{"formula": "In3Ag2CuMg6Ba3", "sg": "#42", "xc": "r²SCAN", "remark": "doubtful: it includes the strain energy of another functional's geometry", "BaMg2AgIn–BaMg2CuIn mixing energy (I4mm endmembers as reference) [meV atom⁻¹]": -3.758}